Within PET-OMAD-S (machine-learned potential), PdAuIn8 (C222) is found to have a volume of 24 Å³/atom.
Within PBE+D3, Ag2ClBr (P4/nmm) is found to have a lowest optical phonon at the zone centre (negative if imaginary) of 12.44 cm⁻¹.
VSnS4 (P3m1) (-1.5% biaxial strain in the (0001) plane) was studied in HSE06, where its calculated band gap equals 0.5 eV.
Within r²SCAN+rVV10, Sr3Pb3Nb4S16 (C2/m) is found to have a calculated smallest direct gap of 1.912 eV.